crystal & symmetry & case & method & remark & result \\
\hline
ScIn4GaN6 & P3 & - & hybrid DFT (HSE06) & - & computed largest eigenvalue gap in the neighborhood of the Fermi level 1.879 eV; computed HOMO-LUMO gap 1.879 eV \\
Ga$_4$Ca & No. 12 & - & r2SCAN+SOC & doubtful: it includes the strain energy of another functional's geometry & formation energy per atom -0.42 eV atom⁻¹ \\
OsCdF$_6$ & No. 148 & neutral Cd vacancy (VCd), 32-site supercell, all Δμ = 0 relative to the elemental phases & r2SCAN+rVV10 & doubtful: it includes the strain energy of another functional's geometry & defect formation enthalpy ΔH$_f$ 1.80 eV \\
Rh8Ni6SnGe & Cmmm & - & DFT (r2SCAN) & doubtful & cell volume per atom 13.1 A^3/atom \\
ordered Sn$_{0.2}$Ge$_{0.2}$Si$_{0.6}$ & No. 166 & substitutional Bi impurity at the Sn site (BiSn), substituted fraction x = 1/6 & optPBE-vdW & doubtful: it includes the strain energy of another functional's geometry & substitution energy 1.15 eV \\
ZrHf$_3$C$_2$N$_2$ & No. 99 & substitutional B impurity at the C site (BC) (next to 5 Hf and 1 Zr), substituted fraction x = 1/8 & DFT (PBEsol) & - & lattice constant a 3.232 Å; unit-cell edge length c 9.179 Å; average bond length at the dopant site (6 nearest neighbors) 2.303 Å; lattice volume change on a per-atom basis 0.677 % \\
InRuLa$_3$ & No. 194 & - & PET-OMat-S (machine-learned potential) & - & cell volume per atom 30.7 A^3/atom \\
Ga$_3$NiFe$_8$ & No. 2 & dopant pair: middle & DFT (r2SCAN) & doubtful: the cells may differ in a second way, such as a distortion that only some of them made, so their differences needn't come from the stated change & pair binding energy (negative = bound) -0.259 eV \\